DFT results

Q: What does DFT-r2SCAN give for B on Ga's site next to Ca on Ga's site in wurtzite GaN [P63mc] (charge 0, Cs symmetry, local vibrational mode: the 5th highest of 9, mostly of atoms other than the defect's B, in a phonon gap)?
A: The share of the mode's kinetic energy (on an N 1.54 Å from the defect's B, the higher in share of 2 such) is 0.41, the share of the mode's kinetic energy (on an N 1.44 Å from the defect's B) is 0.34, the share of the mode's kinetic energy (on a nearby Ca) is 0.06 and the share of the mode's kinetic energy (on an N 1.54 Å from the defect's B, the lower in share of 2 such) is 0.03.

Q: What does DFT-r2SCAN give for Ge on Y's site next to N on O's site in cubic Y2O3 [Ia-3] (charge +3, C1 symmetry, local vibrational mode: the 2nd highest of 2, mainly a stretch of Ge-N) (remark: may lie within the host's longitudinal optical band)?
A: The share of the mode's kinetic energy (on the defect's N) is 0.67, the share of the mode's kinetic energy (on a Ge 1.90 Å from the defect's N) is 0.12, the share of the mode's kinetic energy (on an O 1.37 Å from the defect's N) is 0.02 and the angle of the motion from a ⟨100⟩ direction (for the defect's N) is 18 degrees.